First-principles data

Q: What does PET-OMat-S (machine-learned potential) give for ErRh2PtB (P4/mmm, no. 123)?
A: The wavenumber of the lowest-lying optical phonon at the Brillouin zone centre (negative if imaginary) is 84.85 cm-1.

Q: What does hybrid DFT (HSE06) give for LaGaSe2 (Pmn2_1, no. 31)?
A: The wavenumber of the lowest-lying optical phonon at the Brillouin zone centre (negative if imaginary) is 50.82 cm-1.

Task: estimate the DFT (PBEsol) result for InBiSe2 (R3m, no. 160).
Answer: wavenumber of the lowest-lying optical phonon at the Brillouin zone centre (negative if imaginary) 51.46 cm-1

Q: What does SevenNet-0 (machine-learned potential) give for Mo3Rh (Pm-3n, no. 223)?
A: The wavenumber of the lowest-lying optical phonon at the Brillouin zone centre (negative if imaginary) is 93.29 cm-1.

Task: estimate the DFT (PBEsol) result for BaPdSnSi2 (I4mm, no. 107) (+4.5% [001]/[110] shear strain).
Answer: wavenumber of the lowest-lying optical phonon at the Brillouin zone centre (negative if imaginary) 83.89 cm-1

Task: estimate the SevenNet-l3i5 (machine-learned potential) result for MgZrSe2 (P6_3/mmc, no. 194).
Answer: wavenumber of the lowest-lying optical phonon at the Brillouin zone centre (negative if imaginary) 50.16 cm-1

Task: estimate the rVV10 result for CoTeI (Pmmn) (+1.6% uniaxial strain along [100]).
Answer: wavenumber of the lowest-lying optical phonon at the Brillouin zone centre (negative if imaginary) 51.32 cm-1

Q: What does PET-OMat-S (machine-learned potential) give for Ir2CuAl (Fm-3m, no. 225)?
A: The wavenumber of the lowest-lying optical phonon at the Brillouin zone centre (negative if imaginary) is 120.9 cm-1.

Task: estimate the MACE-MPA-0 (machine-learned potential) result for BaCuBSe3 (C2/m, no. 12) (under an applied pressure of 6 GPa).
Answer: wavenumber of the lowest-lying optical phonon at the Brillouin zone centre (negative if imaginary) -35.41 cm-1

Q: What does DFT (PBEsol) give for Sn2HfGeN4 (Cm, no. 8)?
A: The wavenumber of the lowest-lying optical phonon at the Brillouin zone centre (negative if imaginary) is 79.93 cm-1.

Task: estimate the PET-OMAD-S (machine-learned potential) result for AgGeSb (P2_13, no. 198).
Answer: wavenumber of the lowest-lying optical phonon at the Brillouin zone centre (negative if imaginary) 35.85 cm-1

Q: What does DFT (PBEsol) give for epsilon-FeSi (P2_13, no. 198)?
A: The wavenumber of the lowest-lying optical phonon at the Brillouin zone centre (negative if imaginary) is 213.1 cm-1.

Task: estimate the DFT (r2SCAN) result for RbKPdBr4 (Pmmm, no. 47) (+3.38% [001]/[100] shear strain).
Answer: wavenumber of the lowest-lying optical phonon at the Brillouin zone centre (negative if imaginary) 47.58 cm-1, relative permittivity ε_r (electronic contribution, averaged over directions) 2.895 and zero-frequency electronic refractive index (directional average) 1.702

Q: What does MACE-MPA-0 (machine-learned potential) give for TiNbMoSi6 (P2)?
A: The wavenumber of the lowest-lying optical phonon at the Brillouin zone centre (negative if imaginary) is 171.1 cm-1.

Task: estimate the DFT (r2SCAN) result for Sn2BiSbSe5 (Cm, no. 8).
Answer: wavenumber of the lowest-lying optical phonon at the Brillouin zone centre (negative if imaginary) -39.57 cm-1

Task: estimate the PET-OMAD-S (machine-learned potential) result for InGa5BP7 (R3m, no. 160).
Answer: wavenumber of the lowest-lying optical phonon at the Brillouin zone centre (negative if imaginary) 39.87 cm-1

Q: What does DFT (PBEsol) give for Mn3Ni (Pm-3m) (remark: doubtful)?
A: The wavenumber of the lowest-lying optical phonon at the Brillouin zone centre (negative if imaginary) is 54.21 cm-1.

Task: estimate the Hartree-Fock+SOC result for GaGeP (P3m1) (+4.5% shear strain between [0001] and [11-20]).
Answer: wavenumber of the lowest-lying optical phonon at the Brillouin zone centre (negative if imaginary) 80.79 cm-1

Task: estimate the SevenNet-0 (machine-learned potential) result for BaSrCu3O5 (Amm2, no. 38).
Answer: wavenumber of the lowest-lying optical phonon at the Brillouin zone centre (negative if imaginary) 28.48 cm-1

Task: estimate the hybrid DFT (HSE06) result for ZnAl4P4S (R3m, no. 160).
Answer: wavenumber of the lowest-lying optical phonon at the Brillouin zone centre (negative if imaginary) 63.94 cm-1

Task: estimate the DFT (PBEsol) result for CsAuF6 (R-3, no. 148) ((10-10) biaxial strain, ε = -2%).
Answer: wavenumber of the lowest-lying optical phonon at the Brillouin zone centre (negative if imaginary) 49.88 cm-1, relative permittivity ε_r (electronic contribution, averaged over directions) 2.515 and zero-frequency electronic refractive index (directional average) 1.586

Task: estimate the PET-OMat-S (machine-learned potential) result for D022-Mn3Ga.
Answer: wavenumber of the lowest-lying optical phonon at the Brillouin zone centre (negative if imaginary) 191.9 cm-1

Task: estimate the DFT (PBEsol) result for HfVInC (P-3m1, no. 164).
Answer: wavenumber of the lowest-lying optical phonon at the Brillouin zone centre (negative if imaginary) 63.08 cm-1, basal-plane ρ_e-ph at room temperature 30.58 uOhm cm, c-axis resistivity due to electron-phonon scattering at room temperature 209.4 uOhm cm, λ 0.654 and electronic mean free path ℓ at room temperature 5.717 nm

Task: estimate the DFT (r2SCAN) result for ZrGeO4 (I41/a).
Answer: wavenumber of the lowest-lying optical phonon at the Brillouin zone centre (negative if imaginary) 169.3 cm-1

Task: estimate the PET-OMat-S (machine-learned potential) result for InNiF6 (R-3, no. 148).
Answer: wavenumber of the lowest-lying optical phonon at the Brillouin zone centre (negative if imaginary) 123.7 cm-1

Task: estimate the PET-OMat-S (machine-learned potential) result for AgGeBi (P3m1) (on the lattice of AuGeBi) (remark: doubtful: it relaxed to a cell whose proportions differ from the given one's by over 8%).
Answer: wavenumber of the lowest-lying optical phonon at the Brillouin zone centre (negative if imaginary) 54.19 cm-1

Q: What does DFT (LDA) give for MgTl2O2 (R-3m, no. 166)?
A: The wavenumber of the lowest-lying optical phonon at the Brillouin zone centre (negative if imaginary) is 39.03 cm-1.

Q: What does DFT (r2SCAN) give for MnVF6 (R-3, no. 148) (remark: doubtful: the run may have ended in a false, metastable or unconverged electronic or spin state)?
A: The wavenumber of the lowest-lying optical phonon at the Brillouin zone centre (negative if imaginary) is -778.1 cm-1.

Task: estimate the SevenNet-l3i5 (machine-learned potential) result for NdFe2Si2 (I4/mmm).
Answer: wavenumber of the lowest-lying optical phonon at the Brillouin zone centre (negative if imaginary) 123.1 cm-1

Q: What does optB88-vdW give for Zn2SCl2 (P-3m1, no. 164)?
A: The wavenumber of the lowest-lying optical phonon at the Brillouin zone centre (negative if imaginary) is 45.08 cm-1.

Q: What does MACE-MPA-0 (machine-learned potential) give for CrMnAl (I4mm, no. 107)?
A: The wavenumber of the lowest-lying optical phonon at the Brillouin zone centre (negative if imaginary) is 193.7 cm-1.

Task: estimate the DFT (PBEsol) result for Li2HgSe2 (I4/mmm).
Answer: wavenumber of the lowest-lying optical phonon at the Brillouin zone centre (negative if imaginary) -42.78 cm-1